Relaxed structures from a DFT study of these cases:
- C on O's site with added H near the interface of amorphous Al2O3 on bixbyite In2O3(001)
- C on O's site near the interface of amorphous Al2O3 on bixbyite In2O3(001)

They can include metastable forms and reference structures, such as a clean host or a free molecule. Learned potentials proposed many of the starting structures, and made any amorphous part.

A periodic cell (Al44CHIn48O137, charge +3), relaxed in r2SCAN:
231
Lattice="10.1571 0 0 0 10.1571 0 0 0 26.5713" pbc="T T T"
O 6.536 4.089 0.078
O 1.978 4.561 0.278
O 3.886 9.485 0.321
In 2.679 7.793 0.936
In 0.213 9.853 1.046
In 7.887 2.725 1.089
In 0.088 4.993 1.053
In 7.599 7.78 1.128
In 5.293 0.59 1.222
In 2.707 2.811 1.212
In 5.336 5.452 1.225
O 9.313 1.267 2.065
O 1.198 6.463 2.121
O 6.308 9.122 2.116
O 4.211 4.05 2.205
O 4.003 6.811 2.317
O 9.071 8.685 2.449
O 1.72 9.188 2.389
O 3.666 1.357 2.517
O 8.749 4.159 2.454
O 6.784 6.359 2.499
O 6.51 1.768 2.594
O 1.38 3.651 2.667
In 7.824 0.147 3.284
In 2.655 5.266 3.275
In 9.976 2.695 3.637
In 0.478 7.786 3.611
In 5.513 7.778 3.629
In 4.919 2.693 3.72
In 2.662 0.176 3.944
In 7.789 5.245 4.012
O 4.005 8.749 4.73
O 8.74 1.284 4.841
O 1.345 1.718 4.798
O 6.437 3.7 4.795
O 9.106 6.831 4.773
O 6.793 9.217 4.831
O 3.652 4.16 4.881
O 1.731 6.372 4.859
O 4.098 1.356 5.25
O 9.199 4.05 5.231
O 6.32 6.461 5.21
O 1.248 9.128 5.179
In 7.757 7.797 6.149
In 5.223 9.98 6.149
In 0.155 0.513 6.163
In 2.681 2.717 6.164
In 7.769 2.712 6.161
In 5.216 4.917 6.174
In 0.152 5.611 6.156
In 2.667 7.806 6.157
O 4.101 6.457 7.146
O 6.328 1.373 7.151
O 1.256 4.073 7.154
O 9.196 9.136 7.154
O 6.787 4.138 7.526
O 8.733 6.38 7.532
O 3.643 9.213 7.526
O 1.706 1.305 7.551
O 9.094 1.75 7.599
O 1.343 6.856 7.625
O 6.422 8.763 7.59
O 4.003 3.675 7.651
In 7.759 0.177 8.307
In 2.673 5.27 8.322
In 5.572 2.718 8.687
In 0.452 2.759 8.664
In 4.892 7.78 8.664
In 9.94 7.795 8.698
In 2.672 0.177 9.046
In 7.763 5.257 9.032
O 6.422 6.828 9.836
O 6.85 1.297 9.899
O 4.04 1.716 9.901
O 9.101 3.701 9.86
O 1.669 4.242 9.928
O 3.65 6.347 9.899
O 1.293 8.781 9.917
O 8.673 9.225 9.908
O 1.212 1.449 10.266
O 6.345 4.052 10.274
O 9.197 6.469 10.322
O 4.115 9.107 10.27
In 5.323 0.453 11.122
In 2.658 2.813 11.13
In 0.029 10.105 11.143
In 5.224 5.579 11.197
In 2.672 7.741 11.16
In 7.758 2.753 11.251
In 0.116 4.935 11.281
In 7.763 7.769 11.259
O 4.106 4.012 12.158
O 2.124 9.802 12.243
O 6.317 9.097 12.276
O 9.165 1.415 12.377
O 1.218 6.551 12.401
O 6.339 1.762 12.598
O 8.742 4.129 12.628
O 6.767 6.334 12.595
O 3.962 6.834 12.626
O 9.207 8.845 12.623
O 3.507 1.282 12.719
O 1.349 3.671 12.697
C 2.742 0.318 13.129
In 7.707 0.143 13.366
In 2.675 5.28 13.414
In 4.88 2.765 13.792
In 5.492 7.593 13.837
In 10.018 2.755 13.893
In 0.416 7.84 13.958
In 7.841 5.276 14.135
O 3.644 4.079 14.799
O 8.841 7.015 14.78
O 6.561 3.618 15.049
O 6.887 9.024 14.999
O 4.241 8.739 15.136
In 2.298 9.596 15.099
O 8.403 1.204 15.182
O 5.555 1.253 15.228
O 0.82 1.371 15.319
O 9.234 4.1 15.328
O 6.134 6.178 15.316
O 2.242 6.223 15.406
Al 7 2.078 15.774
Al 5.444 9.777 15.812
Al 8.004 8.025 15.942
Al 9.667 0.576 16.297
Al 3.021 4.76 16.327
Al 6.03 4.769 16.334
O 1.46 3.827 16.419
O 2.982 0.893 16.607
Al 10.031 4.658 16.777
O 9.234 9.079 16.757
Al 1.665 2.106 16.895
Al 1.68 6.9 16.954
O 4.609 4.039 17.123
O 10.148 6.403 17.186
H 3.525 0.611 17.357
O 7.488 4.808 17.421
O 7.202 7.615 17.428
O 7.197 2.032 17.515
O 5.608 9.807 17.531
O 0.326 1.215 17.741
O 2.783 5.838 17.821
O 1.447 8.398 17.904
Al 9.81 8.151 18.35
O 9.698 3.879 18.402
Al 7.638 6.256 18.449
O 2.372 2.814 18.499
Al 7.947 3.328 18.527
Al 4.117 3.204 18.615
Al 5.844 8.231 18.627
Al 6.408 0.793 18.718
O 4.093 7.954 18.91
O 4.868 1.709 19.288
Al 2.555 8.681 19.319
Al 0.654 0.729 19.436
O 6.187 6.547 19.352
Al 1.05 3.619 19.463
Al 3.337 6.169 19.521
O 8.925 6.945 19.476
O 6.722 9.415 19.649
O 9.662 9.518 19.584
O 2.366 0.233 19.714
O 6.835 3.903 19.725
O 4.263 4.525 19.735
O 7.661 1.497 19.923
O 0.295 2.231 20.308
O 2.048 7.318 20.284
O 1.86 4.883 20.353
Al 5.928 5.327 20.629
Al 8.167 9.844 20.685
Al 3.931 0.998 20.79
Al 6.53 2.594 20.966
O 4.301 6.318 21.202
Al 8.582 6.802 21.299
O 3.107 2.459 21.532
Al 3.719 4.197 21.504
O 5.564 1.244 21.704
Al 9.343 2.306 21.741
O 7.317 5.687 21.711
Al 1.649 6.183 21.7
O 3.719 9.524 21.744
O 5.471 3.957 21.835
O 7.883 8.385 21.802
O 9.151 0.547 22.001
O 10.047 6.127 22.048
O 7.804 2.98 22.11
Al 4 7.754 22.221
O 0.198 3.435 22.63
O 2.565 4.677 22.768
O 1.463 0.984 22.915
Al 1.875 2.867 22.894
O 2.403 7.381 22.859
Al 6.939 4.255 23.122
Al 2.911 0.015 23.192
Al 10.153 0.065 23.406
Al 6.945 8.312 23.369
Al 5.728 1.201 23.477
Al 9.941 4.997 23.475
O 5.22 7.788 23.497
O 0.104 8.565 23.937
O 6.911 10.05 23.966
O 4.096 0.947 24.086
O 6.167 2.751 24.147
O 6.115 5.439 24.148
O 8.411 4.68 24.197
O 7.953 7.376 24.436
O 0.88 5.882 24.579
Al 1.754 7.725 24.557
O 2.481 9.38 24.647
O 1.748 3.124 24.66
O 9.499 1.081 24.757
Al 4.839 6.396 24.903
Al 2.371 4.889 25.167
Al 7.465 5.797 25.3
Al 7.93 0.386 25.369
O 4.153 4.622 25.371
O 3.144 6.836 25.432
Al 9.441 7.789 25.399
Al 0.491 2.257 25.581
Al 5.299 3.285 25.586
Al 3.231 0.495 25.743
O 6.028 6.775 26.285
O 0.88 8.09 26.308
O 8.611 9.179 26.294
O 4.234 2.023 26.413
O 1.597 1.17 26.535
O 6.938 1.224 26.488
O 9.611 3.253 26.534
O 8.795 6.364 26.544

A periodic cell (Al44CHIn48O137, charge +3), relaxed in r2SCAN:
231
Lattice="10.1571 0 0 0 10.1571 0 0 0 26.5713" pbc="T T T"
O 6.54 4.095 0.077
O 1.987 4.568 0.283
O 3.893 9.494 0.32
In 2.686 7.802 0.931
In 0.219 9.863 1.042
In 7.894 2.734 1.085
In 0.094 5.001 1.053
In 7.605 7.788 1.123
In 5.3 0.6 1.219
In 2.713 2.816 1.212
In 5.343 5.461 1.223
O 9.32 1.276 2.063
O 1.202 6.473 2.119
O 6.314 9.131 2.112
O 4.216 4.06 2.203
O 4.008 6.82 2.313
O 9.076 8.695 2.445
O 1.725 9.197 2.385
O 3.672 1.365 2.515
O 8.753 4.168 2.453
O 6.789 6.369 2.497
O 6.516 1.779 2.592
O 1.385 3.659 2.667
In 7.829 0.158 3.28
In 2.658 5.277 3.272
In 9.978 2.706 3.636
In 0.482 7.796 3.607
In 5.514 7.79 3.624
In 4.924 2.704 3.717
In 2.663 0.187 3.941
In 7.792 5.256 4.01
O 4.006 8.76 4.727
O 8.74 1.297 4.839
O 1.345 1.728 4.795
O 6.438 3.713 4.794
O 9.108 6.843 4.77
O 6.793 9.231 4.827
O 3.655 4.172 4.877
O 1.733 6.384 4.857
O 4.099 1.37 5.246
O 9.199 4.062 5.231
O 6.321 6.474 5.207
O 1.246 9.14 5.175
In 7.757 7.812 6.144
In 5.223 9.994 6.144
In 0.153 0.524 6.161
In 2.681 2.731 6.159
In 7.768 2.726 6.162
In 5.216 4.931 6.171
In 0.152 5.625 6.154
In 2.665 7.82 6.155
O 1.258 4.088 7.147
O 4.101 6.472 7.147
O 6.323 1.389 7.154
O 9.192 9.151 7.154
O 1.705 1.32 7.544
O 6.784 4.155 7.528
O 8.728 6.394 7.53
O 3.64 9.229 7.518
O 9.09 1.761 7.598
O 4 3.691 7.648
O 1.339 6.869 7.625
O 6.421 8.776 7.583
In 7.751 0.193 8.306
In 2.675 5.288 8.32
In 5.569 2.741 8.69
In 0.449 2.777 8.652
In 4.893 7.797 8.658
In 9.929 7.806 8.699
In 2.672 0.195 9.038
In 7.75 5.283 9.034
O 9.095 3.72 9.844
O 6.415 6.857 9.846
O 6.84 1.317 9.906
O 4.035 1.736 9.897
O 1.663 4.261 9.916
O 3.655 6.359 9.909
O 1.288 8.796 9.9
O 8.655 9.241 9.908
O 1.208 1.472 10.255
O 6.335 4.085 10.281
O 9.175 6.492 10.329
O 4.127 9.125 10.252
In 5.31 0.476 11.134
In 2.659 2.84 11.115
In 2.682 7.766 11.148
In 0.023 10.122 11.117
In 7.751 2.78 11.238
In 5.229 5.624 11.229
In 0.108 4.95 11.261
In 7.734 7.793 11.28
O 4.103 4.043 12.152
O 2.16 9.833 12.158
O 6.293 9.139 12.322
O 9.174 1.44 12.363
O 1.225 6.55 12.354
O 6.347 1.798 12.61
O 8.732 4.152 12.61
O 6.723 6.398 12.64
O 9.193 8.863 12.602
O 3.532 1.293 12.703
O 1.351 3.689 12.684
O 3.949 6.897 12.665
C 2.721 0.35 13.078
In 7.718 0.185 13.337
In 2.68 5.301 13.405
In 4.877 2.786 13.787
In 10.022 2.778 13.874
In 0.4 7.805 13.885
In 5.414 7.687 13.956
In 7.791 5.261 14.118
O 8.878 6.947 14.742
O 3.661 4.109 14.786
O 7.044 8.938 14.976
In 2.125 9.627 15.002
O 6.558 3.606 15.063
O 8.331 1.155 15.203
O 4.172 8.877 15.214
O 5.479 1.268 15.268
O 0.746 1.353 15.288
O 9.225 4.087 15.311
O 6.096 6.178 15.326
O 2.217 6.21 15.393
H 6.589 9.478 15.646
Al 6.949 2.048 15.796
Al 8.139 7.921 15.974
Al 4.559 0.113 16.221
Al 9.627 0.586 16.314
Al 3.015 4.742 16.319
Al 6.015 4.766 16.341
O 1.478 3.774 16.391
O 2.993 0.828 16.519
Al 10.059 4.628 16.743
O 9.274 9.064 16.771
Al 1.726 2.034 16.869
Al 1.671 6.891 16.943
O 4.604 4.007 17.117
O 10.136 6.381 17.152
O 7.482 4.812 17.413
O 7.244 7.598 17.415
O 7.218 2.032 17.529
O 5.679 9.834 17.48
O 0.357 1.192 17.73
O 2.782 5.825 17.802
O 1.449 8.376 17.908
O 9.709 3.875 18.375
Al 9.832 8.169 18.386
O 2.381 2.787 18.486
Al 7.957 3.355 18.501
Al 7.663 6.248 18.454
Al 4.117 3.175 18.614
Al 5.87 8.229 18.578
Al 6.439 0.787 18.73
O 4.118 7.964 18.853
O 4.901 1.705 19.299
O 6.201 6.544 19.332
Al 2.587 8.688 19.29
Al 0.683 0.734 19.436
Al 1.06 3.614 19.434
Al 3.34 6.153 19.505
O 8.949 6.946 19.481
O 6.752 9.393 19.619
O 9.681 9.529 19.598
O 2.381 0.225 19.735
O 6.864 3.901 19.726
O 4.271 4.511 19.723
O 7.672 1.47 19.951
O 0.303 2.237 20.296
O 1.856 4.895 20.312
O 2.089 7.328 20.274
Al 5.944 5.331 20.62
Al 8.177 9.851 20.688
Al 3.943 0.989 20.785
Al 6.543 2.588 20.964
O 4.322 6.319 21.18
Al 8.596 6.809 21.304
O 3.122 2.455 21.524
Al 3.741 4.186 21.493
O 5.574 1.242 21.709
Al 9.352 2.307 21.731
O 7.329 5.693 21.706
Al 1.665 6.181 21.682
O 3.742 9.522 21.748
O 5.488 3.959 21.827
O 7.891 8.392 21.802
O 9.168 0.55 22.007
O 10.065 6.132 22.044
O 7.814 2.981 22.111
Al 4.012 7.751 22.207
O 0.207 3.435 22.622
O 2.57 4.68 22.73
O 1.481 0.99 22.918
Al 1.885 2.872 22.884
O 2.417 7.376 22.851
Al 6.954 4.257 23.118
Al 2.928 0.017 23.19
Al 0.013 0.071 23.407
Al 6.952 8.317 23.368
Al 5.738 1.204 23.478
Al 9.958 4.999 23.469
O 5.228 7.783 23.491
O 0.117 8.568 23.933
O 6.918 10.052 23.968
O 4.107 0.952 24.089
O 6.178 2.756 24.146
O 6.128 5.44 24.146
O 8.427 4.688 24.191
O 7.963 7.382 24.432
Al 1.766 7.727 24.548
O 0.894 5.886 24.575
O 2.493 9.381 24.643
O 1.756 3.14 24.652
O 9.512 1.086 24.758
Al 4.849 6.4 24.895
Al 2.378 4.9 25.176
Al 7.478 5.803 25.294
Al 7.941 0.393 25.367
O 4.159 4.627 25.357
O 3.153 6.84 25.432
Al 9.452 7.796 25.396
Al 0.501 2.268 25.574
Al 5.306 3.292 25.581
Al 3.239 0.501 25.74
O 6.037 6.78 26.28
O 0.889 8.097 26.306
O 8.621 9.184 26.29
O 4.242 2.033 26.412
O 1.607 1.18 26.529
O 6.949 1.229 26.486
O 9.621 3.261 26.532
O 8.804 6.37 26.541

A periodic cell (Al44CHIn48O137, charge +3), relaxed in r2SCAN:
231
Lattice="10.1571 0 0 0 10.1571 0 0 0 26.5713" pbc="T T T"
O 6.546 4.083 0.088
O 1.991 4.567 0.277
O 3.896 9.485 0.33
In 2.688 7.793 0.935
In 0.223 9.856 1.048
In 7.896 2.725 1.093
In 0.099 4.992 1.056
In 7.609 7.779 1.125
In 5.302 0.594 1.227
In 2.717 2.816 1.211
In 5.346 5.453 1.226
O 9.323 1.269 2.072
O 1.203 6.466 2.126
O 6.318 9.124 2.115
O 4.215 4.056 2.209
O 4.009 6.814 2.317
O 9.076 8.689 2.45
O 1.726 9.191 2.391
O 3.671 1.362 2.52
O 8.754 4.164 2.459
O 6.789 6.365 2.501
O 6.515 1.772 2.6
O 1.386 3.654 2.667
In 7.83 0.151 3.285
In 2.657 5.274 3.276
In 9.977 2.705 3.64
In 0.48 7.791 3.613
In 5.513 7.787 3.626
In 4.92 2.699 3.723
In 2.658 0.186 3.945
In 7.79 5.254 4.013
O 4.003 8.757 4.729
O 8.736 1.297 4.844
O 1.34 1.729 4.805
O 6.433 3.715 4.796
O 9.104 6.842 4.776
O 6.789 9.229 4.831
O 3.649 4.171 4.883
O 1.73 6.381 4.864
O 9.197 4.061 5.236
O 6.315 6.474 5.212
O 1.243 9.141 5.181
O 4.088 1.37 5.253
In 7.75 7.81 6.15
In 5.216 9.993 6.145
In 0.146 0.525 6.165
In 2.672 2.734 6.166
In 7.762 2.727 6.162
In 5.209 4.934 6.174
In 0.147 5.625 6.162
In 2.662 7.819 6.158
O 6.313 1.393 7.147
O 1.25 4.091 7.161
O 4.093 6.471 7.158
O 9.185 9.153 7.152
O 6.775 4.154 7.527
O 8.725 6.397 7.534
O 3.629 9.233 7.521
O 1.69 1.324 7.563
O 9.083 1.764 7.604
O 1.336 6.875 7.633
O 6.409 8.778 7.589
O 3.989 3.693 7.653
In 7.739 0.198 8.303
In 2.668 5.291 8.334
In 5.552 2.741 8.687
In 0.44 2.775 8.667
In 4.875 7.803 8.667
In 9.931 7.817 8.7
In 2.654 0.193 9.047
In 7.739 5.282 9.03
O 6.4 6.847 9.829
O 6.811 1.325 9.889
O 4.008 1.751 9.918
O 9.082 3.719 9.855
O 1.652 4.256 9.925
O 3.638 6.366 9.931
O 1.282 8.799 9.938
O 8.66 9.253 9.894
O 1.204 1.464 10.296
O 6.312 4.09 10.278
O 9.175 6.499 10.319
O 4.084 9.139 10.255
In 5.279 0.487 11.129
In 2.64 2.844 11.145
In 0.005 10.121 11.137
In 7.712 2.775 11.228
In 5.22 5.629 11.24
In 2.686 7.78 11.186
In 7.723 7.805 11.241
In 0.1 4.966 11.255
O 4.086 4.043 12.169
O 6.291 9.138 12.2
O 9.108 1.433 12.365
O 1.218 6.55 12.391
O 2.074 9.747 12.36
O 6.309 1.792 12.602
O 8.676 4.196 12.591
O 6.746 6.399 12.615
O 9.189 8.856 12.59
O 1.321 3.702 12.694
O 3.963 6.912 12.698
O 3.473 1.234 12.787
C 2.589 0.385 13.217
In 7.653 0.15 13.37
In 2.687 5.31 13.43
In 4.883 2.785 13.803
In 9.888 2.854 13.802
In 5.521 7.723 13.924
In 0.305 7.785 13.881
In 7.786 5.312 14.148
H 1.499 1.092 14.543
O 3.656 4.091 14.799
O 8.841 6.981 14.844
O 6.965 9.017 14.856
O 6.607 3.6 15.069
O 8.433 1.251 15.196
O 0.802 1.442 15.173
O 4.232 8.813 15.223
In 2.237 9.215 15.178
O 5.495 1.313 15.269
O 9.277 4.153 15.298
O 6.084 6.157 15.324
O 2.262 6.212 15.447
Al 6.984 2.031 15.806
Al 7.97 8.092 15.911
Al 4.677 0.073 16.174
Al 9.67 0.574 16.279
Al 3.06 4.731 16.342
Al 6.05 4.751 16.342
O 3.025 0.75 16.45
O 1.527 3.748 16.439
O 9.262 9.083 16.734
Al 10.092 4.606 16.764
Al 1.869 2.026 16.927
Al 1.688 6.822 17.016
O 4.641 3.991 17.127
O 0.015 6.342 17.217
O 7.509 4.81 17.421
O 7.223 7.637 17.411
O 7.239 2.018 17.543
O 5.612 9.854 17.576
O 0.447 1.176 17.651
O 2.824 5.784 17.845
O 1.471 8.371 17.877
Al 9.821 8.151 18.333
O 9.736 3.836 18.381
Al 7.663 6.275 18.422
O 2.452 2.763 18.523
Al 7.974 3.353 18.509
Al 4.185 3.191 18.647
Al 5.869 8.245 18.589
Al 6.454 0.781 18.755
O 4.121 7.934 18.874
O 6.209 6.536 19.328
Al 2.592 8.677 19.291
Al 0.701 0.716 19.399
O 4.947 1.732 19.355
Al 1.096 3.596 19.45
Al 3.405 6.177 19.523
O 8.944 6.956 19.466
O 9.692 9.527 19.547
O 6.772 9.384 19.644
O 2.395 0.215 19.718
O 6.871 3.883 19.73
O 4.305 4.527 19.746
O 7.7 1.46 19.968
O 0.324 2.206 20.273
O 1.887 4.86 20.35
O 2.087 7.307 20.258
Al 5.967 5.32 20.622
Al 8.204 9.836 20.686
Al 3.965 0.99 20.805
Al 6.547 2.572 20.971
O 4.343 6.329 21.199
Al 8.608 6.8 21.29
O 3.135 2.451 21.538
Al 3.75 4.188 21.51
O 5.589 1.227 21.734
Al 9.36 2.292 21.709
O 7.348 5.683 21.706
Al 1.677 6.176 21.679
O 5.501 3.952 21.839
O 7.918 8.381 21.808
O 3.746 9.521 21.753
O 9.196 0.534 21.999
O 10.076 6.125 22.033
O 7.826 2.966 22.115
Al 4.027 7.754 22.225
O 0.219 3.429 22.595
O 2.591 4.676 22.765
O 2.424 7.377 22.845
O 1.492 0.987 22.929
Al 1.891 2.865 22.89
Al 6.965 4.242 23.123
Al 2.938 0.015 23.199
Al 0.024 0.065 23.412
Al 6.973 8.307 23.37
Al 5.753 1.192 23.497
Al 9.967 4.99 23.457
O 5.246 7.782 23.502
O 0.127 8.563 23.939
O 6.936 10.041 23.976
O 4.119 0.942 24.102
O 6.141 5.429 24.15
O 6.192 2.745 24.16
O 8.441 4.675 24.192
O 7.978 7.37 24.438
Al 1.773 7.719 24.545
O 0.895 5.885 24.569
O 2.504 9.372 24.648
O 1.747 3.137 24.654
O 9.518 1.078 24.762
Al 4.862 6.389 24.9
Al 2.386 4.896 25.165
Al 7.492 5.794 25.295
Al 7.952 0.382 25.376
O 4.169 4.618 25.369
O 3.162 6.829 25.423
Al 9.466 7.783 25.4
Al 0.502 2.261 25.58
Al 5.314 3.283 25.59
Al 3.244 0.491 25.748
O 6.047 6.771 26.285
O 0.9 8.088 26.31
O 8.633 9.173 26.296
O 4.247 2.024 26.42
O 1.612 1.173 26.533
O 6.956 1.214 26.496
O 9.624 3.25 26.543
O 8.813 6.36 26.547

A periodic cell (Al44CHIn48O137, charge +3), relaxed in r2SCAN:
231
Lattice="10.1571 0 0 0 10.1571 0 0 0 26.5713" pbc="T T T"
O 6.531 4.086 0.072
O 1.973 4.56 0.271
O 3.881 9.485 0.312
In 2.675 7.792 0.927
In 0.082 4.992 1.045
In 0.208 9.854 1.036
In 7.882 2.724 1.082
In 7.595 7.778 1.117
In 5.289 0.589 1.213
In 2.702 2.809 1.203
In 5.331 5.451 1.215
O 9.31 1.266 2.06
O 1.193 6.461 2.114
O 6.305 9.12 2.105
O 4.206 4.047 2.195
O 3.998 6.806 2.305
O 8.746 4.157 2.448
O 9.066 8.684 2.438
O 1.714 9.187 2.378
O 3.66 1.355 2.507
O 6.781 6.355 2.49
O 6.505 1.765 2.587
O 1.376 3.646 2.661
In 7.82 0.145 3.275
In 2.65 5.263 3.265
In 9.973 2.693 3.634
In 0.472 7.784 3.601
In 5.512 7.773 3.617
In 4.912 2.691 3.711
In 2.655 0.175 3.934
In 7.785 5.24 4.005
O 4.001 8.747 4.702
O 8.736 1.28 4.838
O 1.338 1.715 4.801
O 6.434 3.693 4.787
O 9.104 6.826 4.764
O 6.793 9.211 4.819
O 3.646 4.157 4.869
O 1.724 6.367 4.853
O 4.092 1.356 5.241
O 9.194 4.046 5.227
O 6.32 6.456 5.203
O 1.238 9.127 5.166
In 2.664 7.805 6.135
In 7.761 7.793 6.141
In 5.222 9.976 6.129
In 0.146 0.508 6.162
In 2.675 2.716 6.159
In 7.765 2.705 6.159
In 5.215 4.907 6.162
In 0.148 5.607 6.152
O 6.324 1.364 7.147
O 4.095 6.45 7.125
O 1.248 4.069 7.151
O 9.195 9.133 7.157
O 6.784 4.128 7.521
O 8.741 6.376 7.529
O 3.637 9.213 7.472
O 1.688 1.304 7.565
O 9.083 1.74 7.608
O 4.002 3.675 7.633
O 1.348 6.866 7.627
O 6.426 8.754 7.569
In 7.74 0.169 8.316
In 2.671 5.268 8.308
In 4.907 7.752 8.629
In 0.445 2.748 8.668
In 5.562 2.704 8.682
In 9.951 7.797 8.701
In 2.696 0.163 9.018
In 7.768 5.243 9.022
O 6.433 6.804 9.822
O 6.807 1.267 9.921
O 4.005 1.738 9.858
O 9.095 3.683 9.865
O 1.643 4.242 9.905
O 3.657 6.304 9.897
O 8.682 9.218 9.9
O 1.312 8.797 9.969
O 4.151 9.063 10.158
O 1.248 1.422 10.321
O 6.345 4.034 10.264
O 9.208 6.467 10.313
In 2.657 2.846 11.09
In 0.016 10.097 11.14
In 5.262 0.432 11.161
In 5.237 5.551 11.193
In 2.735 7.75 11.157
In 7.769 7.755 11.25
In 7.739 2.737 11.255
In 0.112 4.939 11.28
O 4.11 3.945 12.155
O 6.364 9.068 12.262
O 9.171 1.41 12.365
O 1.238 6.561 12.398
O 2.555 9.641 12.494
C 3.423 0.43 12.554
O 6.359 1.772 12.64
O 8.753 4.122 12.622
O 6.78 6.312 12.588
O 4.003 6.788 12.607
O 9.242 8.846 12.624
O 1.362 3.681 12.684
In 7.71 0.146 13.362
In 2.679 5.288 13.402
O 3.267 1.229 13.553
In 4.888 2.771 13.829
In 5.503 7.615 13.81
In 10.029 2.75 13.87
In 0.429 7.817 13.97
In 7.851 5.275 14.129
O 3.741 4.213 14.798
O 8.84 7.02 14.771
In 2.264 9.716 14.923
O 4.208 8.888 14.977
O 6.872 9.043 14.997
O 6.584 3.66 15.052
O 8.434 1.225 15.167
O 0.847 1.344 15.28
O 5.598 1.309 15.277
O 9.252 4.09 15.32
O 6.153 6.241 15.332
O 2.199 6.266 15.394
Al 7.051 2.121 15.776
Al 5.424 9.824 15.787
Al 7.982 8.025 15.928
Al 9.682 0.57 16.278
Al 3.03 4.797 16.319
Al 6.017 4.808 16.32
O 1.491 3.825 16.378
O 2.998 0.904 16.562
O 9.239 9.077 16.724
Al 10.06 4.662 16.756
Al 1.691 2.107 16.883
Al 1.667 6.922 16.958
O 4.613 4.057 17.123
O 10.143 6.403 17.178
H 3.534 0.592 17.305
O 7.483 4.828 17.41
O 7.22 7.641 17.439
O 7.232 2.037 17.518
O 5.588 9.803 17.512
O 0.34 1.223 17.712
O 2.781 5.856 17.808
O 1.428 8.41 17.908
Al 9.791 8.164 18.338
O 9.711 3.887 18.377
Al 7.639 6.269 18.445
O 2.374 2.822 18.485
Al 7.953 3.362 18.501
Al 4.12 3.21 18.604
Al 5.833 8.236 18.615
Al 6.405 0.794 18.704
O 4.083 7.957 18.898
O 4.869 1.715 19.277
O 6.178 6.547 19.335
Al 2.545 8.687 19.314
Al 0.646 0.735 19.415
Al 1.052 3.623 19.453
Al 3.337 6.177 19.515
O 8.926 6.951 19.474
O 6.705 9.414 19.637
O 9.642 9.534 19.561
O 2.357 0.24 19.704
O 6.844 3.902 19.717
O 4.262 4.531 19.726
O 7.648 1.476 19.937
O 0.285 2.237 20.288
O 1.858 4.889 20.34
O 2.048 7.323 20.281
Al 5.928 5.329 20.617
Al 8.152 9.856 20.674
Al 3.926 1.002 20.779
Al 6.529 2.59 20.956
O 4.302 6.323 21.193
Al 8.58 6.809 21.294
O 3.101 2.463 21.518
Al 3.718 4.2 21.494
O 5.552 1.248 21.699
Al 9.338 2.307 21.727
O 7.314 5.692 21.7
Al 1.646 6.186 21.692
O 3.712 9.526 21.732
O 5.47 3.959 21.823
O 7.875 8.392 21.792
O 9.153 0.548 21.992
O 10.045 6.131 22.041
O 7.799 2.98 22.104
Al 3.996 7.758 22.211
O 0.194 3.437 22.615
O 2.562 4.68 22.756
O 1.461 0.989 22.908
Al 1.871 2.87 22.884
O 2.401 7.382 22.852
Al 6.935 4.256 23.111
Al 2.908 0.018 23.183
Al 10.151 0.067 23.397
Al 6.939 8.316 23.359
Al 5.722 1.204 23.469
Al 9.938 4.998 23.465
O 5.215 7.791 23.49
O 0.101 8.567 23.928
O 6.906 10.053 23.957
O 4.091 0.949 24.079
O 6.161 2.754 24.139
O 6.111 5.441 24.137
O 8.408 4.683 24.186
O 7.949 7.38 24.425
Al 1.751 7.726 24.548
O 1.74 3.129 24.65
O 0.876 5.883 24.57
O 2.477 9.382 24.637
O 9.496 1.082 24.748
Al 4.835 6.398 24.893
Al 2.366 4.892 25.161
Al 7.462 5.801 25.287
Al 7.927 0.388 25.36
O 4.149 4.623 25.363
O 3.139 6.836 25.425
Al 9.438 7.791 25.388
Al 0.486 2.259 25.571
Al 5.294 3.285 25.579
Al 3.227 0.496 25.734
O 6.026 6.775 26.276
O 0.876 8.091 26.299
O 8.608 9.18 26.284
O 4.229 2.023 26.405
O 1.593 1.172 26.526
O 6.934 1.223 26.48
O 9.606 3.252 26.527
O 8.792 6.364 26.533
